When Cl on O's site in fergusonite LuNbO4 [C2/c] (site 8f at 0.17 0.29 0.66, in the growth that favours it most) is calculated with r²SCAN with HSE06 band edges (remark: further charges may be stable), the energy of formation for net charge +1 with the electron chemical potential at the VBM is -1.44 eV.

We ran GW (G₀W₀@r²SCAN) on orthorhombic Ag2CdSnSe2S2 [Fmm2] and found that its calculated band gap is 0.97 eV.

We ran r²SCAN with spin–orbit coupling on mobile electrons in triclinic ZrC5H5Br3 [P-1] (remark: The electrons are so heavy that they may hop rather than move in bands, which the calculation assumes) and found that its maximum S²σ/τ at 300 K is 3.7 ×10¹⁰ W/(m K² s).

We ran HSE06 hybrid DFT on a chromium atom occupying a tungsten site (Cr_W) in amorphous tungsten-oxygen (25 at.% W and 75 at.% O) (⟨…⟩ over sites) (remark: this method missed its lab check; a learned potential made the glass) and found that its vertical charge transition level above the VBM, charge -3 to -2 is 1.18 eV and its Ec − E_vert(-3→-2) is 2.57 eV.

When Nb on W's site in Na3Ag3W2O6F6 [R-3] (in equilibrium with the phases into which the crystal would decompose) is calculated with r²SCAN with HSE06 band edges (remark: further charges may be stable), the energy of formation for net charge 0 with the electron chemical potential at the VBM is 1.22 eV and the energy of formation for net charge -1 with the electron chemical potential at the VBM is 2.50 eV.

We ran r2SCAN meta-GGA on the 197Au Mössbauer spectrum of Ag2Au3F6 [R-3c] and found that its quadrupole splitting ΔEQ of Au is -0.97 mm/s, its Vzz at the Au nucleus is -9.10 ×10²¹ V/m² and its Au-site field-gradient asymmetry parameter is 0.02.

When 193Ir Mössbauer spectroscopy of orthorhombic Ti2IrPt [Cmmm] is calculated with r2SCAN meta-GGA, the quadrupole splitting ΔEQ of Ir is -1.80 mm/s, the Vzz at the Ir nucleus is -11.6 ×10²¹ V/m² and the Ir-site field-gradient asymmetry parameter is 0.18.

When monoclinic CuAlSeS [Cc] is calculated with r2SCAN meta-GGA (remark: signs depend on the cell's orientation), the r53 Pockels coefficient is 0.44 pm/V, the r51 Pockels coefficient is 0.42 pm/V, the r42 Pockels coefficient is -0.40 pm/V, the r62 Pockels coefficient is 0.31 pm/V, the r13 Pockels coefficient is 0.28 pm/V and the r23 Pockels coefficient is -0.26 pm/V.

When orthorhombic CaIrGa2Al2 [Pmma] is calculated with r2SCAN meta-GGA, the magnitude of e²qQ/h at the Ir site is 24.2 MHz and the position of the highest-frequency peak in the iridium NQR spectrum is 13.9 MHz.

When monoclinic ZrTeS2 [P21/m] is calculated with r²SCAN+rVV10 shifted to the HSE06 gap, the coefficient of direct absorption for 589 nm light is 36 per μm.

When 197Au Mössbauer spectroscopy of hexagonal Ba2Au3Sn6 [P-62m] is calculated with r2SCAN meta-GGA, the quadrupole splitting ΔEQ of Au is -0.49 mm/s, the Vzz at the Au nucleus is -4.66 ×10²¹ V/m² and the Au-site field-gradient asymmetry parameter is 0.11.

We ran r²SCAN with spin–orbit coupling on TaFeCoGa [F-43m] and found that its μ_orb of Fe (spins ∥ a) is 0.038 Bohr magnetons.

We ran r²SCAN+rVV10 on AuSnTe4 [P2/m] and found that its Vzz at the Au nucleus is 21.2 ×10²¹ V/m², its Au-site field-gradient asymmetry parameter is 0.49, its magnitude of e²qQ/h at the Au site is 281 MHz and its position of the highest-frequency peak in the gold NQR spectrum is 146 MHz.

We ran HSE06 with spin–orbit coupling on mobile electrons in cubic TiRhAs [F-43m] and found that its Seebeck coefficient α for a doping density of 1e+18/cm³ at 600 K is -767 μV/K, its Seebeck coefficient α for a doping density of 1e+19/cm³ at 600 K is -569 μV/K, its Seebeck coefficient α for a doping density of 1e+20/cm³ at 600 K is -378 μV/K and its Seebeck coefficient α for a doping density of 1e+21/cm³ at 600 K is -222 μV/K.

When tetragonal ZrFe2B2 [I4/mmm] is calculated with r²SCAN with spin–orbit coupling, the MAE per unit volume is 0.82 MJ/m³, the magnetic anisotropy energy (MAE) is 0.14 meV per magnetic atom, the anisotropy field Ba is 2.4 T, the magnetic hardness parameter is 1.17 and the upper bound on (BH)_max is 149 kJ/m³.

When tetragonal Cs2KRhOF5 [I4mm] is calculated with r2SCAN meta-GGA, the 300 K effective density of valence-band states NV is 3.9e+20 cm^-3, the energy separation to the next valence band of the same spin is 0.00 eV and the energy separation between the spin-up and spin-down valence-band maxima is 0.33 eV.